Calculated properties

formula & symmetry & case & functional & result \\
\hline
HfSiC2 & P63mc & +1.5% biaxial strain in the (0001) plane & PET-OMAD-S (machine-learned potential) & energy relative to the unstrained cell 5.496 meV/atom; mean in-plane stress, positive in tension 4.396 GPa \\
GeSi7C8 & P3m1 & +1.5% shear strain between [1-100] and [0001] & GGA-PBE & energy relative to the unstrained cell 1.151 meV/atom; shear stress 2.298 GPa \\
Pt3SeS5 & P3m1 & +3% biaxial strain in the (0001) plane, other dimensions held & rev-vdW-DF2 & energy relative to the unstrained cell 25.22 meV/atom; mean in-plane stress, positive in tension 6.940 GPa \\
trigonal Al$_2$PAs & P3m1, trigonal & (0001)-plane biaxial strain: +2.4% & PBEsol+D3(BJ) & energy relative to the unstrained cell 13.23 meV/atom; mean in-plane stress, positive in tension 4.059 GPa \\
rock-salt TiC & Fm-3m & +2% biaxial strain in the (111) plane & GFN1-xTB (tight binding) & energy relative to the unstrained cell 11.64 meV/atom; mean in-plane stress, positive in tension 9.151 GPa \\
trigonal Cd$_4$S$_2$SeTe & P3m1, trigonal & sheared by +3.6% between the [0001] and [1-100] axes & Stillinger-Weber (force field) & energy relative to the unstrained cell 3.241 meV/atom; shear stress 1.040 GPa \\
monoclinic SnGe$_2$Si & Cm, monoclinic & uniaxially strained by +1.5% along [100] & GGA-PBE & energy relative to the unstrained cell 1.890 meV/atom; uniaxial stress, positive in tension 1.591 GPa \\
trigonal ZrTiNbN$_3$ & P3m1, trigonal & sheared by +1.8% between the [11-20] and [0001] axes & PET-OMat-S (machine-learned potential) & energy relative to the unstrained cell 1.888 meV/atom; shear stress 3.058 GPa \\